Calculated properties

GGA-PBEsol predicts that a Zn dopant on a Ge site (4-fold site) in Ge₃Ir₄La₂Si in C222 (1 out of 9) has an electronic DOS in a window of about ±0.4 eV centered on the Fermi energy of 0.547 states/eV per atom. GGA-PBEsol gives a neutral vacancy on the Sn sublattice in FeRuSnZr in F4̄3m (32-atom supercell, elemental reference states) an energy of formation of 5.41 eV. AM05 predicts that a Hg dopant on an Au site in AuBi₆Pd₃Sb₂ in R3̄ (1 out of 4) has an electronic DOS in a window of about ±0.4 eV centered on the Fermi energy of 0.462 states/eV per atom. HSE predicts that the (101) face of AlCuSe₂ in P4₂/m (film 8.3 angstroms in thickness) has a calculated bandgap energy of 3.42 eV. Measurements on bulk AlCuSe2 (chalcopyrite, I-42d) find a band gap of 2.65 eV (110 K, direct). r2SCAN+rVV10 predicts that a Co dopant on a Rh site in Al₃Mg₂Rh in R3̄m (1 out of 4) has an electronic DOS in a window of about ±0.4 eV centered on the Fermi energy of 0.358 states/eV per atom. DFT-LDA predicts that the (112̄0) face of AlCaGaIr in R3m (film 8.5 angstroms in thickness) has a work function Φ of 4.26 eV. GGA-PBEsol gives the (010) surface of MgMnBi2S4Cl2 in C2/m (5.7 Å film) (remark: not the ground state) a calculated bandgap energy of 0.30 eV. HSE12s gives the (010) face of IrLa₂O₆Zn in P2₁/c (film 11.5 angstroms in thickness) (remark: doubtful: this k-mesh is coarse for a metal) an ionization energy of 5.60 eV.